DFT results

[HSE06 hybrid DFT] Rb2KRhCl6 (P-3m1), neutral Rh interstitial, 30-atom cell: calculated ε(lowest unoccupied) − ε(highest occupied) = 0.309 eV, total spin moment per cell = 1 μB, highest spin moment of any atom = 0.409 μB
[r2SCAN+D3(BJ)] S2Se2TaW (Pm), Br_Se defect (site 1 of 4), site fraction 1/8: D(E) averaged from about 0.4 eV below to about 0.4 eV above E_F = 0.334 states/eV per atom
[vdW-DF3-opt2] F4HgNa2 (C2/m), (001) facet, 10.2 Å thick film (remark: doubtful: it includes the strain energy of another functional's geometry): γ_surf = 0.32 J/m²
[PBEsol+D3(BJ)] BaCl2H2O7 (C2/c), Te_Cl defect, site fraction 1/4: total spin moment per cell = 1 μB, highest spin moment of any atom = 0.136 μB
[rMS-RPBEl] Mo2S8TaZr (P-6m2), neutral V_Mo defect, 36-atom cell, chemical potentials of the pure elements (remark: doubtful: it includes the strain energy of another functional's geometry): ΔE_f = 5.68 eV
[rev-vdW-DF2] MoTaW2 (F-43m), (110) facet, 11.2 Å thick film: D(E) averaged from about 0.2 eV below to about 0.2 eV above E_F = 0.694 states/eV per atom
[HSE06 hybrid DFT] MgRhZn (I4mm), Cd_Mg defect, site fraction 1/9: D(E) averaged from about 0.4 eV below to about 0.4 eV above E_F = 0.221 states/eV per atom
[r2SCAN meta-GGA] AlB2-type YB2 (P6/mmm), Ti substituting for Y, 1 in 8: reflectance at 589 nm = 35.94 %, index of refraction at 589 nm = 3.008, imaginary refractive index (589 nm) = 1.648, index of refraction at 193 nm = 2.307, imaginary refractive index (193 nm) = 1.615
[TM] AsLuPd (P31m), Ni_Pd defect, site fraction 1/9: calculated ε(lowest unoccupied) − ε(highest occupied) = 0.000 eV
[BEEF-vdW] CoPt3 (I4/mmm), (100) facet, 5.7 Å thick film: D(E) averaged from about 0.2 eV below to about 0.2 eV above E_F = 1.384 states/eV per atom, highest spin moment of any atom = 2.112 μB
[vdW-DF3-opt2] Pt5Rh2 (C2/m) (remark: doubtful: it includes the strain energy of another functional's geometry): heat of formation = -0.01 eV atom⁻¹
[HSE06 hybrid DFT] LaRuSn3 (I4mm), (100) facet, 7.1 Å thick film: E_vac − E_F = 4.08 eV
[HSEsol] AuInSb (P3m1), (11-20) facet, 10.1 Å thick film: calculated VBM–CBM gap = 0.00 eV
[MACE-MPA-0 (machine-learned potential)] Mg2RuSn (P6_3/mmc), (11-20) facet, 9.1 Å thick film: γ_surf = 0.93 J/m²
[HSE06 hybrid DFT] CLiO2 (P2_1/c): calculated width of the largest electronic gap close to E_F = 5.686 eV, calculated ε(lowest unoccupied) − ε(highest occupied) = 5.686 eV
[GGA-PBEsol] Ba4PdSeI2 (P2/m), neutral Pd vacancy, 32-atom cell, from the pure elements: ΔE_f = 1.15 eV